{"compound": "KHBr2", "space_group": "#140", "system": "Se-on-Br substitution, 1 in 16", "method": "r2SCAN", "substitutional energy [eV]": 2.35}
{"compound": "SrRuFeO6", "space_group": "#149", "system": "Os-on-Fe substitution, 1 in 6", "method": "r2SCAN", "substitutional energy [eV]": 0.06}
{"compound": "Ag2ZnSiO4", "space_group": "#7", "system": "Se-on-Zn substitution, 1 in 4", "method": "r2SCAN", "substitutional energy [eV]": 4.19}
{"compound": "ScTiCu4GaAl", "space_group": "#123", "system": "Sn-on-Al substitution, 1 in 4", "method": "r2SCAN", "substitutional energy [eV]": 0.84}
{"compound": "CuCo2Ge2", "space_group": "P2/c", "system": "In substituting for Ge (9-fold site), 1 in 12", "method": "MACE-MPA-0 (machine-learned potential)", "substitutional energy [eV]": 0.65}
{"compound": "A15 trimolybdenum silicide", "system": "Nb-on-Si substitution, 1 in 8", "method": "r²SCAN+D3(BJ)", "substitutional energy [eV]": 2.34}
{"compound": "AgInTe2", "space_group": "Pna21", "system": "Cd substituting for In, 1 in 8", "method": "HSE06", "remark": "doubtful: it includes the strain energy of another functional's geometry", "substitutional energy [eV]": 0.77}
{"compound": "Ru2FeAl", "space_group": "R-3m", "system": "Hf substituting for Fe, 1 in 8", "method": "PBEsol", "substitutional energy [eV]": -1.78}
{"compound": "ordered In0.6Ga0.4P0.2Sb0.8", "space_group": "#44", "system": "Sn-on-Sb substitution (site 1 of 4), 1 in 12", "method": "r2SCAN", "substitutional energy [eV]": 0.85}
{"compound": "NaGeSbO5", "space_group": "#15", "system": "S-on-O substitution (site 2 of 3), 1 in 20", "method": "HSE06", "substitutional energy [eV]": 3.05}
{"compound": "LaRu2Sb2", "space_group": "#67", "system": "Pt-on-Ru substitution (5-fold site), 1 in 12", "method": "PBEsol", "substitutional energy [eV]": -1.29}
{"compound": "Sr4Fe4O11", "space_group": "#65", "system": "Se-on-O substitution (site 2 of 3), 1 in 22", "method": "PBEsol", "remark": "not the ground state", "substitutional energy [eV]": 4.85}
{"compound": "wurtz-stannite Ag2CdSiS4", "system": "W-on-Cd substitution, 1 in 4", "method": "PBEsol", "substitutional energy [eV]": 3.82}
{"compound": "Ti2NiB2", "space_group": "#127", "system": "Al-on-Ni substitution, 1 in 8", "method": "r2SCAN", "substitutional energy [eV]": 0.14}
{"compound": "ordered CuIn0.5Al0.5O2", "space_group": "#44", "system": "Ge-on-Al substitution, 1 in 4", "method": "r²SCAN+rVV10", "substitutional energy [eV]": 5.28}
{"compound": "lithia", "space_group": "#62", "system": "Cd-on-Li substitution (3-fold site), 1 in 32", "method": "vdW-DF-cx", "remark": "doubtful: it includes the strain energy of another functional's geometry", "substitutional energy [eV]": 4.39}
{"compound": "Ba5Nb4O15", "space_group": "#164", "system": "Ni-on-Nb substitution (3-fold site), 1 in 4", "method": "PBEsol", "substitutional energy [eV]": 9.94}
{"compound": "MnCuZn6", "space_group": "#123", "system": "Cr-on-Mn substitution, 1 in 4", "method": "r2SCAN", "substitutional energy [eV]": 0.36}
{"compound": "zircon-type scandium vanadate", "space_group": "#141", "system": "Ge-on-O substitution, 1 in 24", "method": "r2SCAN", "substitutional energy [eV]": 7.28}
{"compound": "Y5Sn3", "space_group": "#193", "system": "Zn-on-Sn substitution, 1 in 12", "method": "LDA", "remark": "doubtful: it includes the strain energy of another functional's geometry", "substitutional energy [eV]": 1.93}
{"compound": "PbSnSeTe", "space_group": "#166", "system": "Sb-on-Te substitution (next to 6 Pb), 1 in 8", "method": "HSE06", "remark": "doubtful", "substitutional energy [eV]": 1.36}
{"compound": "Li2HgBr4", "space_group": "#111", "system": "In-on-Hg substitution, 1 in 4", "method": "r2SCAN", "substitutional energy [eV]": -0.34}
{"compound": "Ta2Pt", "space_group": "I4/mcm", "system": "Hf substituting for Ta, 1 in 16", "method": "r2SCAN", "substitutional energy [eV]": -0.45}
{"compound": "PdGa", "space_group": "#198", "system": "Al-on-Ga substitution, 1 in 16", "method": "PBEsol", "substitutional energy [eV]": -0.48}